* Mn4Ru4Rh4SiGe3 (P-43m): PBEsol formation enthalpy -0.38 eV atom⁻¹
* Ga1 Mn1 Pd2 (P4/mmm), neutral Ga on the Pd site, 32 atoms per supercell, pure elements as reference: PBEsol E_f 0.68 eV
* O6 Ru2 Sr1 (P-31m): HSE06 theoretical energy gap between occupied and unoccupied states 0.266 eV
* K2 N2 O5 (P1): PBEsol theoretical widest DOS gap near the Fermi level E_F 2.448 eV, theoretical energy gap between occupied and unoccupied states 2.448 eV
* Nb2 Sn1 (I4/mmm), (001) facet, film thickness 9.1 Å: PBEsol surface energy per unit area 3.26 J m⁻²
* low-temperature orthorhombic sodium cyanide (Pmmn), (001) facet, film thickness 19.4 Å: LDA (remark: doubtful: it includes the strain energy of another functional's geometry) surface energy per unit area 0.55 J m⁻²
* Ga1 La1 Rh1 (P4/nmm), (100) facet, film thickness 8.6 Å: HSE12s theoretical energy band gap 0.00 eV
* RhNi3 (P63/mmc), (10-10) surface, 8.8 Å film: r²SCAN E_vac − E_F 4.79 eV
* BaCu3O4 (Cmmm), Se substituting for Cu (site 2 of 2), 1 in 12: PBEsol (remark: doubtful) energy of substitution 0.89 eV
* Ba2 F2 Te2 Zn1 (P-4m2), Zn-site Ca, site fraction 1/4: HSE06 theoretical widest DOS gap near the Fermi level E_F 2.507 eV, theoretical energy gap between occupied and unoccupied states 2.507 eV
* Ag5 Ca2 Zn2 (P4/mmm), Zn-site Au, site fraction 1/8: LDA density of states within about 0.4 eV of the Fermi energy 0.389 states/eV per atom
* Co1 Fe2 Pt3 (P2/m), (001) facet, film thickness 13.0 Å: HSE06 density of states within about 0.2 eV of the Fermi energy 0.290 states/eV per atom, spin polarisation in the vicinity of the Fermi level -14.91 %, maximum atom-resolved spin moment 3.602 Bohr magnetons